1. amorphous InGaZnO4 of low density (5.24 g/cm³), In atom (with a share of the trapped electrons; neighbours O at 2.12, 2.27 and 2.35 Å; nearest metal Zn at 3.06 Å; 4.08 Å from the defect) at interstitial H (charge -1; as a hydroxyl; nearest metals Ga at 2.4 Å, Zn at 2.8 Å, In at 2.9 Å, Ga at 3.0 Å and Ga at 3.2 Å): LAK on r2SCAN geometries (remark: such values missed their lab check, which had only other elements; a learned potential made the glass; it may ionize in a larger cell; metals trap two of the electrons, and in HSE06 such forms are almost never as stable as charge +1; includes a lasting rearrangement of the glass) QCC C_Q for In-115 -314 MHz, EFG tensor asymmetry 0.63